* CoCu$_{2}$In$_{2}$ (P3m1), under 8 GPa pressure: MVS (remark: doubtful) largest spin moment on one atom 1.280 μB
* K$_{2}$SrNi$_{2}$S$_{4}$ (C2/m): HSE06 largest spin moment on one atom 1.514 μB